First-principles data

When AlH2Br adsorbed on W(110) is calculated with rev-vdW-DF2 (remark: some starts fell apart, so it may be short-lived), the ΔE<sub>ZPE</sub>,ads is 0.05 eV, the q<sub>Bader</sub>(ads) is -0.23 e, the ΔΦ upon adsorption (1 adsorbate per 1.14 nm²) is 0.35 eV and the harmonic ν<sub>max</sub> of the adsorbate is 1563 cm^-1.
When the dissociation of gaseous Rh(CO)(PF<sub>3</sub>) into Rh(CO) and PF<sub>3</sub> is calculated with PBE0-D3(BJ)//ωB97X-D3(BJ) (remark: not checked against measurements), the bond cleavage energy at 0 K is 1.62 eV.
When the post-reaction complex of the ligand exchange Co(CH<sub>2</sub>CHCH<sub>2</sub>)(CO)<sub>3</sub> + Zn(C<sub>2</sub>H<sub>5</sub>)<sub>2</sub> → Co(C<sub>2</sub>H<sub>5</sub>)(CO)<sub>3</sub> + Zn(CH<sub>2</sub>CHCH<sub>2</sub>)(C<sub>2</sub>H<sub>5</sub>) in the gas phase (in the singlet electronic state) is calculated with ωB97X-V, the separation of the zinc and carbon atoms between which the reaction forms a bond is 1.96 Å and the Mayer bond order of the Zn–C bond formed in the reaction is 0.95.
We ran RPBE//rev-vdW-DF2 on adsorbed layer of F atoms on Co/Si-terminated CoSi<sub>2</sub>(110) (surface cell area 1.21 nm²) (remark: not checked against measurements; the surface itself rearranges; lies above a mixture of thinner and denser layers in rev-vdW-DF2) and found that its ΔE<sub>f</sub> per adsorbate at 7.4 nm^-2 vs. F<sub>2</sub>(g), mean is -3.47 eV.
We ran optB88-vdW//rev-vdW-DF2 on CH<sub>3</sub>N(ads) → CH<sub>2</sub>N(ads) + H(ads) on HfSi(210) (Si termination, b < c < a setting) (remark: not checked against measurements) and found that its reaction energy with each species adsorbed separately is 0.60 eV.
We ran transition-state theory on r2SCAN+rVV10 on a single adatom of Cu on Ta(110) with one quarter of its top-layer sites taken by Sb (remark: not checked against measurements; probably depends on the cell's size; the added element's arrangement is assumed) and found that its site-to-site jump frequency per path along the easiest direction at 25 °C is 87 s⁻¹, its site-to-site jump frequency per path along the easiest direction at 100 °C is 11000 s⁻¹, its site-to-site jump frequency per path along the easiest direction at 250 °C is 2.5e+06 s⁻¹ and its site-to-site jump frequency per path along the easiest direction at 400 °C is 5.3e+07 s⁻¹.
We ran DFT-HSE06 on orthorhombic YCoC<sub>2</sub> (space group Amm2) (r2SCAN-optimized geometry with lattice parameters a < b < c) and found that its resistivity–mean free path product for transport along a, constant-λ approximation is 36.7 ×10⁻¹⁶ Ω m², its b-axis ρ₀λ figure of merit in the constant-mean-free-path approximation is 44.7 ×10⁻¹⁶ Ω m², its ρ₀λ product along c (constant mean free path approximation) is 51.7 ×10⁻¹⁶ Ω m² and its ρ·λ (constant-MFP model, with ρ taken as 3/Tr σ) is 43.5 ×10⁻¹⁶ Ω m².
We ran ωB97M-V//ωB97X-D3(BJ) on gaseous AlH2(OtBu) (name: (tert-butoxo)dihydridoaluminium) (remark: the ion is at best metastable) and found that its contribution of aluminum 3p atomic orbitals to the molecular orbital holding the excess electron in the relaxed anion is 67 %, its contribution of aluminum 3s atomic orbitals to the molecular orbital holding the excess electron in the relaxed anion is 14 %, its contribution of hydrogen 1s atomic orbitals to the molecular orbital holding the excess electron in the relaxed anion is 8 %, its contribution of oxygen 2p atomic orbitals to the molecular orbital holding the excess electron in the relaxed anion is 5 %, its proportion of the additional electron's orbital in the relaxed negative ion not described by the free atoms' occupied shells is 5 % and its RMS orbital radius of the additional electron in the relaxed negative ion is 2.3 Å.
When Ta(NtBu)(NEt2)3 adsorbed on bare monoclinic ZrO2(-111) (coverage 0.56 per nm², reacted: split into TaC12H29N3 (on O and Zr) and C4H10N (on Zr), 1 Ta-N bond opened) is calculated with ωB97M-V//r2SCAN+rVV10 (remark: not checked against measurements; other products may be lower), the reactive adsorption energy relative to the gas-phase molecule (negative = exothermic) is -3.19 eV.
We ran HSE06 ΔSCF on r2SCAN+rVV10 geometries on an F atom (bonded to W; accepting an H bond from O; one of 5 alike) of intact adsorbed WF6 on hydroxylated α-Al<sub>2</sub>O<sub>3</sub>(0001) (15.3 bridging OH/nm²) (at a coverage of 0.73/nm²) (remark: its lab check passed, but had no case like this; a bond of the surface opens; less sure, as electrons probably drifted into a level that the hole pulls down) and found that its F 1s core-level binding energy (CLBE, from the surface's pre-adsorption vacuum level, aligned to one measured peak) is 689.38 eV.
We ran ωB97M-V/SMD//B3LYP-D4 on the second transition state in the aqueous cleavage of the Si-C bond of Si(OSiH3)3-CH3 (a cluster model of a low-k organosilicate) by OH⁻ with N(CH3)4⁺ (3 further explicit waters, etchant at 1 mol/L, its parts already together, associative path; at this point: Si-C breaks and H transfer) and found that its Si(central)–C(leaving) Wiberg index is 0.22, its intrinsic atomic orbital (IAO) charge on the Si center is 1.85 e and its partial charge on the leaving carbon from intrinsic atomic orbital analysis is -1.02 e.
We ran rev-vdW-DF2 on eta2-CuAl and found that its nearest-neighbour Al-Al distance is 2.874 Å, its minimum Al-Cu distance is 2.394 Å and its nearest-neighbour Cu-Cu distance is 2.555 Å.
We ran r2SCAN + Boltzmann transport with a constant relaxation time on tetragonal YRh<sub>2</sub>Si<sub>2</sub> (space group I4/mmm) (r2SCAN lattice parameters and atomic positions) (remark: this method missed its lab check on Hall coefficients for a constant mean free path) and found that its low-field Hall coefficient R<sub>0</sub> for H ∥ a at T = 295 K is 6.90 ×10⁻¹⁰ m³/C, its R<sub>H</sub> (ordinary, B → 0, B ∥ c, T = 295 K, negative if electron-like) is 6.84 ×10⁻¹⁰ m³/C and its directionally averaged low-field Hall coefficient R<sub>0</sub> at T = 295 K is 6.88 ×10⁻¹⁰ m³/C.
When the dissociation of adsorbed PH<sub>3</sub> into adsorbed PH<sub>2</sub> and H on Ru(0001) is calculated with r2SCAN+rVV10//rev-vdW-DF2 (remark: not checked against measurements), the reaction energy with each species adsorbed separately is -1.35 eV.
When sulfur segregated at the Cu(111)∥N-terminated wz-AlN(000-1) coincidence interface (optimal segregation site, A = 0.72 nm² per solute, coincidence lattice of 13:9 surface meshes, azimuthal rotation 13.9°, AlN strained by -2.2% and -2.2%) is calculated with DFT-r2SCAN (remark: an idealized interface, with no sites tried inside the AlN), the solute-to-nearest-Cu distance for the S solute is 2.23 Å, the solute-to-nearest-N distance for the S solute is 3.07 Å, the net atomic charge of the S solute (Bader) is -0.64 e and the Voronoi polyhedral volume of the S solute atom is 13.0 Å³.
We ran DFT-r2SCAN on an H atom (neighbours In at 1.87 Å (which has 5 O), In at 1.93 Å (5 O); nearest O at 2.35 and 2.52 Å) at interstitial H (charge -1; as H on metal; nearest metals In at 1.9 Å, In at 1.9 Å, Ga at 2.8 Å, Ga at 2.9 Å and In at 3.2 Å) in amorphous phase of In-Ga-Zn-O with 4:2:3 cation stoichiometry (remark: such values missed their lab check, which had only other elements; a learned potential made the glass; usually not the lowest form at this charge) and found that its ²H QCC (C_Q) is 0.072 MHz and its EFG asymmetry parameter η is 0.06.
When Sc at the Hf position in t-hafnium dioxide (chemical potentials referenced to the elemental phases) is calculated with DFT-HSE06 (remark: a hybrid suits this metal reservoir poorly; not checked against measurements), the formation energy (E<sub>F</sub> = E<sub>g</sub>/2) is 0.53 eV, the favoured charge state with the Fermi energy at the middle of the band gap is -1 e, the formation energy in the +1 charge state with the Fermi level at the valence band maximum is 0.77 eV and the formation energy in the -1 charge state with the Fermi level at the valence band maximum is 3.69 eV.
We ran DFT-HSE06 on oxygen vacancy, low-density amorphous InGaZnO<sub>4</sub>, 4.75 g/cc (remark: a learned potential made the glass; not checked against measurements) and found that its standard deviation over sites of the lowest single-hop vacancy migration barrier, charge +2 is 0.35 eV.
We ran rev-vdW-DF2//r2SCAN+rVV10 on the etch step (*N)2(*NH)SiF + H2O(g) → (*N)(*NH)SiF(OH) + *NH (H2O breaking the Si-N back bond (to *N)) on amorphous Si<sub>3</sub>N<sub>4</sub> functionalized with NH<sub>2</sub> (4.3/nm²) and NH (4.3/nm²) (attack on the 1.82 Å bond of the Si with pre-reaction bonds to F (1.61 Å) and N (1.70, 1.78, 1.82 Å), in a cell of 1.16 nm²) (remark: not checked against measurements; its edge-sharing tetrahedra may be unusually reactive; one patch of a glass that a learned potential made; one site of one small amorphous model; the surface is metastable, as it has a lower form) and found that its relative energy of the product (separated reactants = 0) is -1.74 eV.
When cubic titanium mononitride (TiN) (space group Fm-3m) (under [110] uniaxial compressive stress) is calculated with DFT-PBEsol, the compressive true stress σ<sub>true</sub> at 12% compressive strain is 72.2 GPa, the compressive true stress σ<sub>true</sub> at 14% compressive strain is 86.9 GPa, the compressive true stress σ<sub>true</sub> at 16% compressive strain is 100.6 GPa and the compressive true stress σ<sub>true</sub> at 18% compressive strain is 111.3 GPa.
When the gas-phase dissociative ionization e⁻ + SiMe2F2 → SiMe2F⁺ + F + 2 e⁻ is calculated with r2SCAN-D4//ωB97X-D3(BJ) (remark: not checked against measurements), the thermodynamic energy threshold E<sub>thr</sub> at 0 K is 13.70 eV.
When the gas-phase dissociation InMe2Cl⁺ → InMe2 + Cl⁺ is calculated with ωB97M-V//ωB97X-D3(BJ) (remark: not checked against measurements), the ΔE<sub>diss</sub>(0 K) is 8.39 eV.
We ran rev-vdW-DF2 on the dissociation AlH<sub>2</sub>(acac)* → AlH<sub>2</sub>* + acac* on the Al/Ni-terminated NiAl(110) surface (acac: acetylacetonate) (remark: this method puts whole depositions too far uphill) and found that its reaction energy with each species adsorbed separately is 1.09 eV.
We ran rev-vdW-DF2 on gaseous Hf2(C6H15NSi)2(NMe2)4 (C6H15NSi has SMILES CC(C)(C)[Si](C)(C)[N-2]) (from the crystal with space group P21/c, 2 formula units per primitive cell) and found that its dipole moment μ is 0.00 D, its average Hf–N bond length is 2.047 Å and its mean bridged Hf-Hf distance is 3.045 Å.
We ran RPBE on rev-vdW-DF2 geometries on individual Sb atom on a free-standing 1H-TaS<sub>2</sub> membrane with a single-atom Ta vacancy (remark: not checked against measurements; a trap on the path costs more to leave; leaving the opening costs more) and found that its cross-layer diffusion barrier starting at the landing site is 1.13 eV.
When the reaction SiH3CH3(g) → SiH2CH3* + H* (dissociative adsorption) at the two atoms of one dimer (bare Si and bare Si) on clean Si(001)-2×1, strained by +3.0% in its plane (2.51 nm² cell) is calculated with r2SCAN+rVV10, the zero-point energy correction to the activation energy from the adsorbed state is -0.01 eV, the zero-point vibrational contribution to the energy of the activated complex, relative to the separated reactants is 0.01 eV, the ZPE correction to the adsorption energy of the unreacted adsorbed state is 0.02 eV and the ΔZPE of reaction (separated reactants → product) is 0.05 eV.
We ran ωB97M-V/SMD//B3LYP-D4 on the intermediate in the aqueous cleavage of the Si-Si bond of Si(SiH3)2(OH)-SiH3 (a cluster model of silicon) by NH3 (3 further explicit waters, etchant at 1 mol/L, direct path with no adduct; at this point: with the bond broken and a new group on the center) and found that its bond order (Wiberg) of the Si–Si linkage to the departing fragment is 0.03, its intrinsic atomic orbital (IAO) charge on the Si center is 0.95 e, its partial charge on the leaving silicon from intrinsic atomic orbital analysis is -0.22 e and its WBI of the newly formed Si–N bond is 0.60.
We ran ωB97M-V//ωB97X-D3(BJ) on the formation of the GeH(OH<sub>2</sub>)⁺/H⁻ ion pair in electron collisions with free GeH<sub>2</sub>(OH<sub>2</sub>) molecules (remark: not checked against measurements) and found that its thermodynamic energy threshold E<sub>thr</sub> at 0 K is 8.59 eV.
When slip by 1/3[-12-10] on (10-10) in InN (space group P63mc) (between atomic planes 2.03 Å apart, under 2% tensile biaxial strain in the plane) is calculated with HSE06 on r2SCAN geometries (remark: not checked against measurements; the cell has little or no gap), the unstable stacking-fault energy, relaxed only along the normal is 1786 mJ/m².
We ran PBEsol on r2SCAN geometries on Cl on O's site (1.5 Å into the orthorhombic Hf0.5Zr0.5O2 from the electrode's outer plane that the polarization points towards; nearest its centre are Cl at 0.0 Å, W at 2.4 Å and Zr at 2.5 Å) in a stack of orthorhombic Hf<sub>0.5</sub>Zr<sub>0.5</sub>O<sub>2</sub> capacitor with W(001) electrodes and 6.0 excess oxygen atoms per nm² (remark: atoms' shifts narrowly missed their lab check; one small model of the interface; the stack has a lower, rebuilt form; includes a wider rearrangement of the stack) and found that its defect-induced initial-state W 4f CLS of a single atom at 2.4 Å from the centre of the defect is -0.27 eV, its defect-induced initial-state Zr 3d CLS of a single atom at 2.5 Å from the centre of the defect is 0.08 eV, its defect-induced initial-state W 4f CLS of a single atom at 2.5 Å from the centre of the defect is -0.11 eV, its defect-induced O 1s core-level binding energy shift (initial-state approximation, single atom at 2.7 Å from the defect centre, lower-valued of 2 groups there) is -0.22 eV, its defect-induced O 1s BE shift without final-state effects (mean of 2 atoms 2.7 Å from the defect center, higher signed value of the 2 site types there) is 0.18 eV and its defect-induced initial-state O 1s CLS of a single atom at 2.8 Å from the centre of the defect is 0.06 eV.
When a B interstitial defect in cubic In<sub>3</sub>AlAs<sub>4</sub> (space group P-43m) (ordered phase of the alloy) is calculated with r2SCAN+rVV10, the nearest-neighbour B–As distance, charge state +3 is 2.08 Å and the nearest-neighbour B–As distance, charge state +1 is 1.85 Å.
When the dissociation of adsorbed CHCHCC(C)O into adsorbed CCHCC(C)O and H on Ir(211) is calculated with RPBE//rev-vdW-DF2, the activation energy (E<sub>a</sub>) relative to the adsorbed reactant state is 0.91 eV.